Computed values

At the TASK level, HfTaNb (P3m1, trigonal) shows a D(E) averaged from about 0.2 eV below to about 0.2 eV above EF of 1.120 states/eV per atom and an avg. Fermi velocity vF of 3.629 10⁵ m/s.

At the DFT (r2SCAN) level, NaCl-type hafnium carbide (ε = +1.5% along [110], all other strain components zero) shows a D(E) averaged from about 0.2 eV below to about 0.2 eV above EF of 0.122 states/eV per atom, an unscreened plasma energy averaged over polarisation directions of 3.701 eV, an orientation-averaged ρλ product of 27.54 10⁻¹⁶ Ω m², an E_strain of 4.240 meV atom⁻¹ and a stress along the uniaxial loading direction (positive for tension) of 7.223 GPa.

At the AM05 level, Sc6Ga2N (Fm-3m, cubic) ((001) in-plane biaxial strain of +1%, no out-of-plane cell relaxation) shows a D(E) averaged from about 0.2 eV below to about 0.2 eV above EF of 0.891 states/eV per atom.

According to hybrid DFT (HSE06), SrPbP (P4/nmm, tetragonal) (at 1.5 GPa) has a D(E) averaged from about 0.2 eV below to about 0.2 eV above EF of 0.223 states/eV per atom.

At the DFT (r2SCAN) level, NiIn2 (I4/mcm, tetragonal) (same cell size and shape as IrIn2) shows a D(E) averaged from about 0.2 eV below to about 0.2 eV above EF of 0.503 states/eV per atom.

According to r2SCAN+SOC, BaAuSiGe2 (I4mm, tetragonal) has a D(E) averaged from about 0.2 eV below to about 0.2 eV above EF of 0.230 states/eV per atom.

At the r2SCAN+SOC level, Pt5Cu (P4/mmm, tetragonal) (same cell size and shape as Au5Cu) shows a D(E) averaged from about 0.2 eV below to about 0.2 eV above EF of 1.417 states/eV per atom.

According to DFT-LDA, InAuO2 (P63/mmc) has a D(E) averaged from about 0.2 eV below to about 0.2 eV above EF of 0.170 states/eV per atom.